compound & symmetry & functional & result \\
\hline
RbKBr & P-3m1 & r2SCAN+rVV10 & formation energy -1.29 eV atom⁻¹ \\
Ba3Lu4O9 & R3 & the Bethe-Salpeter equation (on r2SCAN's bands) & BSE binding energy of the lowest singlet exciton 0.445 eV; energy spacing from the lowest singlet exciton (S_1) to the first nondark one 0.000 meV \\